First-principles data

| Compound | System | Method | Remark | Result |
|---|---|---|---|---|
| amorphous SiO2 with 4.1 OH/nm² | reaction [C4H10O2Si]H* + Ru(EtCp)2 → [C4H10O2Si]Ru(EtCp)* + EtCpH (Ru(EtCp)2 = bis(ethylcyclopentadienyl)ruthenium) at a full inhibitor layer of butyltrihydroxysilane (bound by Si(nBu)(OH)3 + H* → SiC4H11O2* + H2O; 2.8 per nm²), less one molecule per cell,, 10 Pa gas pressure, 1.45 nm² cell | transition-state theory on HSE06-D3(BJ)//r2SCAN+rVV10 | not checked against measurements; an unconfirmed saddle; one patch of a glass that a learned potential made; the separated products may be too high; the slab has a lower form; with estimated vibrations | log10 of the net turnover frequency in s⁻¹ at 150 °C, neglecting competing reactions -18.9; log10 of the net turnover frequency in s⁻¹ at 250 °C, neglecting competing reactions -15.9 |
| amorphous HfO2 with 6.7 OH/nm² | reaction SiH3(nBu) → SiH2(nBu)* + H* (with one of the surface's OH pulled off it and onto the Si in the product's settled form, so that the unit has no bond to the surface; SiH3(nBu) = butylsilane), 10 Pa gas pressure, 1.19 nm² cell | transition-state theory on r2SCAN+rVV10 | this method missed its lab check on sticking probabilities; one patch of a glass that a learned potential made; with estimated vibrations | base-10 logarithm of the Arrhenius A factor for reaction from the adsorbed precursor state in s⁻¹ at 250 °C 10.9; log k (base 10, k in s⁻¹) for the surface reaction from the adsorbed state at 250 °C 2.3 |
| clean (111) surface of copper | bis(hexafluoroacetylacetonato)copper adsorbed on a full inhibitor layer of butanethiol (bound by BuSH → C4H9S* + ½ H2; 6.1 per nm²), 1.48 nm² surface unit cell | r2SCAN+rVV10 | - | closest approach of the molecule's F to any inhibitor H atom 2.44 Å; Cu height of the precursor above the pristine layer's top heavy atom 3.2 Å; net Bader charge on the adsorbed molecule -0.35 e |
| clean (0001) surface of ruthenium | tris(acetylacetonato)ruthenium adsorbed on a full inhibitor layer of aniline (bound by aniline → C6H6N* + ½ H2; 1.9 per nm²), less one molecule per cell,, 1.57 nm² surface unit cell | transition-state theory on rev-vdW-DF2//r2SCAN+rVV10 | not checked against measurements; with estimated vibrations | Arrhenius activation energy of molecular desorption at 250 °C 2.73 eV; common logarithm of k_des in s⁻¹ for the molecularly adsorbed species leaving intact at 150 °C -8.4; common logarithm of k_des in s⁻¹ for the molecularly adsorbed species leaving intact at 250 °C -2.2; common logarithm of k_des in s⁻¹ for the molecularly adsorbed species leaving intact at 350 °C 2.0 |